Task: estimate the r2SCAN meta-GGA result for W78Al22 glass (at.%) (remark: a learned potential made the glass).
Answer: dens. 15.457 g cm⁻³, mean coordination 12.648, average bond length d_avg 2.850 Å and formation energy per atom 0.277 eV/atom

Task: estimate the r²SCAN+rVV10 result for amorphous Si74B18Li8 oxide (remark: a learned potential made the glass).
Answer: dens. 2.225 g cm⁻³, modulus of elasticity in tension 60.629 GPa, average coordination number of the cations 3.816, average bond length d_avg 1.617 Å and formation energy per atom -2.865 eV/atom